Simulation summary

DFT-PBEsol predicts that S at the Σ5 (210)[001] symmetric tilt grain boundary in bcc Mo (one solute atom per 0.89 nm²) (remark: only its sign in r2SCAN was checked against measurements) has a Rice-Wang change in the work of separation per solute atom (negative if embrittling) (solute at its most stable site on either fracture surface) of -2.04 eV. DFT-r2SCAN gives B at the [1-100](11-23) STGB in hcp Ru (tilt axis [1-100], boundary plane (11-23)) (one solute per 0.83 nm² of boundary area) (remark: only its sign was checked against measurements; the host has moments that may be an artifact) a Rice-Wang change in the work of separation per solute atom (negative if embrittling) (solute left where the cleavage finds it) of 0.11 eV and a change in the work of separation per area (solute left where the cleavage finds it) of 0.02 J/m².